α-Al2O3 in R-3c, Mo on Al's site, net spin 3 μB at charge 0 and 2 μB at charge -1 / HISS (remark: a lower electronic state was found; such values missed their lab check) / Franck–Condon shift dFC in charge state 0, from the geometry of charge state -1: 1.27 eV / SHR in charge state 0, from the geometry of charge state -1: 16 / effective phonon energy ħΩ in charge state 0, along the 0/-1 configuration coordinate: 71 meV / Franck–Condon shift dFC in charge state -1, from the geometry of charge state 0: 1.19 eV / SHR in charge state -1, from the geometry of charge state 0: 15 / effective phonon energy ħΩ in charge state -1, along the 0/-1 configuration coordinate: 68 meV
alpha-quartz SiO₂ in #154, vacancy-C pair (V_O–C_Si), M_tot = 0 μ_B at q = +2, M_tot = 1 μ_B at q = +1, metastable state at q = +2 / r²SCAN (remark: one charge is never the lowest (negative U); such values missed their lab check) / Franck–Condon shift dFC in charge state +2, from the geometry of charge state +1: 2.21 eV / Franck–Condon shift dFC in charge state +1, from the geometry of charge state +2: 2.66 eV